Computed values

* Ga/Ta co-substituted HfO2 (monoclinic, P21/c) with cation fractions of 12.5% and 12.5%, respectively, stress-free, one quasi-random Hf24Ga4Ta4O64 cell: PBEsol (remark: not checked against measurements) average high-frequency dielectric constant ε∞ 5.08
* tetragonal (P42/nmc) phase of HfO2 doped with La on 6.25% of cation sites, with 1.56% of the O sites vacant for charge compensation, clamped to the polar phase's (111) plane at -1% biaxial strain, in its own lowest orientation, one quasi-random Hf30La2O63 cell: PBEsol (remark: not checked against measurements; the tetragonal cell is distorted, and is tetragonal only on average) average high-frequency dielectric constant ε∞ 5.13
* polar orthorhombic (Pca21) ZrO2 with La on 6.25% of the cation sites and compensating vacancies on 1.56% of the O sites, with the dopants filling adjacent cation planes in turn, normal to the polar phase's b axis, stress-free, Zr30La2O63 cell: PBEsol (remark: not checked against measurements) average high-frequency dielectric constant ε∞ 5.46
* tetragonal (P42/nmc) Hf0.5Zr0.5O2 with N on 9.38% of the anion sites and compensating vacancies on 4.69% of the O sites, stress-free, one quasi-random Hf16Zr16O55N6 cell: HSE06 (remark: not checked against measurements) average high-frequency dielectric constant ε∞ 4.85
* Pca2_1 ZrO2:(La,Ga) with 3.12% La and 3.12% Ga on the cation sublattice and 1.56% charge-compensating V_O on the O sublattice, stress-free, one quasi-random Zr30LaGaO63 cell: HSE06 (remark: not checked against measurements) average high-frequency dielectric constant ε∞ 4.65
* tetragonal (P42/nmc) phase of HfO2 doped with Al on 12.5% of cation sites, with 3.12% of the O sites vacant for charge compensation, clamped to the polar phase's (111) plane at 0% biaxial strain, in its own lowest orientation, one quasi-random Hf28Al4O62 cell: r2SCAN (remark: not checked against measurements; the tetragonal cell is distorted, and is tetragonal only on average) average high-frequency dielectric constant ε∞ 4.44
* tetragonal (P42/nmc) HfO2 with Sc on 12.5% of the cation sites and Ta on 12.5% of the cation sites, stress-free, one quasi-random Hf24Sc4Ta4O64 cell: HSE06 (remark: not checked against measurements; the tetragonal cell is distorted, and is tetragonal only on average) average high-frequency dielectric constant ε∞ 4.47
* monoclinic (P21/c) ZrO2 where Al and Gd occupy 6.25% and 6.25% of the cation sites and compensating vacancies occupy 3.12% of the O sites, stress-free, one quasi-random Zr28Al2Gd2O62 cell: r2SCAN (remark: not checked against measurements) average high-frequency dielectric constant ε∞ 4.66
* tetragonal Hf0.5Zr0.5O2 (P42/nmc) whose cation sites are 12.5% Al and 6.25% Ce and whose O sites are 3.12% vacant for charge compensation, stress-free, one quasi-random Hf13Zr13Al4Ce2O62 cell: HSE06 (remark: not checked against measurements; the tetragonal cell is distorted, and is tetragonal only on average) average high-frequency dielectric constant ε∞ 4.39
* polar orthorhombic (Pca21) HfO2 with In on 12.5% of the cation sites and compensating vacancies on 3.12% of the O sites, stress-free, one quasi-random Hf28In4O62 cell: LDA (remark: not checked against measurements) average high-frequency dielectric constant ε∞ 5.08
* polar orthorhombic ZrO2 (space group 29) with cation-site Zn at 6.25% and compensating O vacancies on 3.12% of the O sublattice, stress-free, one quasi-random Zr30Zn2O62 cell: r2SCAN+rVV10 (remark: not checked against measurements) average high-frequency dielectric constant ε∞ 4.96
* orthorhombic Pca2_1 ZrO2:Ce with Ce on 6.25% of cation sites and the dopants put into adjacent cation planes in turn, the planes normal to the polar phase's c axis, stress-free, Zr30Ce2O64 cell: PBEsol (remark: not checked against measurements) average high-frequency dielectric constant ε∞ 5.67
* monoclinic (P21/c) HfO2 where Y and Gd occupy 6.25% and 6.25% of the cation sites and compensating vacancies occupy 3.12% of the O sites, stress-free, one quasi-random Hf28Y2Gd2O62 cell: r2SCAN+rVV10 (remark: not checked against measurements) average high-frequency dielectric constant ε∞ 4.47
* In/Nb co-substituted ZrO2 (monoclinic, P21/c) with cation fractions of 12.5% and 12.5%, respectively, stress-free, one quasi-random Zr24In4Nb4O64 cell: r2SCAN+rVV10 (remark: not checked against measurements) average high-frequency dielectric constant ε∞ 5.03
* nitrogen-doped t-HfO2 (P42/nmc), anion-site dopant fraction 9.38%, compensating oxygen-vacancy fraction 4.69% of O sites, stress-free, Hf32O55N6 cell: PBEsol (remark: not checked against measurements; the tetragonal cell is distorted, and is tetragonal only on average; the cell is held, and may deform if free; the atoms moved further after the cell was relaxed, which leaves some stress) average high-frequency dielectric constant ε∞ 5.47
* polar orthorhombic (Pca21) ZrO2 with Se on 6.25% of the anion sites, stress-free, Zr32O60Se4 cell: LDA (remark: not checked against measurements) average high-frequency dielectric constant ε∞ 6.20
* Ge:ZrO2, tetragonal P42/nmc, 12.5% cation-site substitution, dopants ordered into adjacent cation planes in turn perpendicular to the polar-phase c axis, stress-free, Zr28Ge4O64 cell: HSE06 (remark: not checked against measurements; the tetragonal cell is distorted, and is tetragonal only on average) average high-frequency dielectric constant ε∞ 4.61
* tetragonal Hf0.5Zr0.5O2 (P42/nmc) whose cation sites are 6.25% Al and 6.25% Ga and whose O sites are 3.12% vacant for charge compensation, stress-free, one quasi-random Hf14Zr14Al2Ga2O62 cell: HSE06 (remark: not checked against measurements; the tetragonal cell is distorted, and is tetragonal only on average) average high-frequency dielectric constant ε∞ 4.34
* tetragonal (P42/nmc) phase of Hf0.5Zr0.5O2 doped with Sc on 12.5% of cation sites, with 3.12% of the O sites vacant for charge compensation, stress-free, one quasi-random Hf14Zr14Sc4O62 cell: r2SCAN (remark: not checked against measurements; the tetragonal cell is distorted, and is tetragonal only on average) average high-frequency dielectric constant ε∞ 4.81
* tetragonal (P42/nmc) phase of ZrO2 with cation-site Y on 3.12% of cation sites and anion-site F on 1.56% of anion sites, stress-free, one quasi-random Zr31YO63F cell: HSE06 (remark: not checked against measurements) average high-frequency dielectric constant ε∞ 4.68
* monoclinic (P21/c) HfO2 with Si on 12.5% of the cation sites, with the dopants clustered on neighbouring sites, stress-free, Hf28Si4O64 cell: LDA (remark: not checked against measurements; the monoclinic phase is strongly distorted) average high-frequency dielectric constant ε∞ 4.84
* tetragonal (P42/nmc) phase of Hf0.5Zr0.5O2 doped with Sr on 6.25% of cation sites, with 3.12% of the O sites vacant for charge compensation, stress-free, one quasi-random Hf15Zr15Sr2O62 cell: PBEsol (remark: not checked against measurements; the tetragonal cell is distorted, and is tetragonal only on average) average high-frequency dielectric constant ε∞ 5.21
* Hf0.25Zr0.75O2:Y (12.5 cat%) in the monoclinic P21/c phase with compensating V_O on 3.12% of sites, stress-free, one quasi-random Zr21Hf7Y4O62 cell: LDA (remark: not checked against measurements) average high-frequency dielectric constant ε∞ 5.03
* Al/V co-substituted HfO2 (monoclinic, P21/c) with cation fractions of 3.12% and 3.12%, respectively, stress-free, one quasi-random Hf30AlVO64 cell: PBEsol (remark: not checked against measurements) average high-frequency dielectric constant ε∞ 5.09
* polar o-ZrO2 co-doped on the cation sublattice with Sc (6.25%) and Ta (6.25%), stress-free, one quasi-random Zr28Sc2Ta2O64 cell: HSE06 (remark: not checked against measurements) average high-frequency dielectric constant ε∞ 4.70
* tetragonal (P42/nmc) phase of HfO2 doped with Sr on 3.12% of cation sites, with 1.56% of the O sites vacant for charge compensation, clamped to the polar phase's (111) plane at +2% biaxial strain, in its own lowest orientation, one quasi-random Hf31SrO63 cell: r2SCAN+rVV10 (remark: not checked against measurements; the tetragonal cell is distorted, and is tetragonal only on average) average high-frequency dielectric constant ε∞ 4.65
* monoclinic (P21/c) Hf0.5Zr0.5O2 with Fe on 12.5% of the cation sites and compensating vacancies on 3.12% of the O sites, stress-free, one quasi-random Hf14Zr14Fe4O62 cell: r2SCAN (remark: not checked against measurements) average high-frequency dielectric constant ε∞ 4.84
* polar orthorhombic ZrO2 (space group 29) with cation-site Mg at 3.12% and compensating O vacancies on 1.56% of the O sublattice, stress-free, one quasi-random Zr31MgO63 cell: r2SCAN+rVV10 (remark: not checked against measurements) average high-frequency dielectric constant ε∞ 4.98
* tetragonal (P42/nmc) phase of ZrO2 doped with Tb on 6.25% of cation sites, with 1.56% of the O sites vacant for charge compensation, stress-free, one quasi-random Zr30Tb2O63 cell: r2SCAN (remark: not checked against measurements) average high-frequency dielectric constant ε∞ 5.02
* Hf0.5Zr0.5O2:Ca (9.38 cat%) in the monoclinic P21/c phase with compensating V_O on 4.69% of sites, stress-free, one quasi-random Zr15Hf14Ca3O61 cell: HSE06 (remark: not checked against measurements) average high-frequency dielectric constant ε∞ 4.21
* tetragonal (P42/nmc) phase of Hf0.5Zr0.5O2 with cation-site Gd on 3.12% of cation sites and anion-site F on 1.56% of anion sites, stress-free, one quasi-random Zr16Hf15GdO63F cell: LDA (remark: not checked against measurements) average high-frequency dielectric constant ε∞ 5.36
* P21/c monoclinic phase of Hf0.5Zr0.5O2 with Ce dopants occupying 3.12% of cation sites, stress-free, one quasi-random Zr16Hf15CeO64 cell: r2SCAN+rVV10 (remark: not checked against measurements) average high-frequency dielectric constant ε∞ 4.81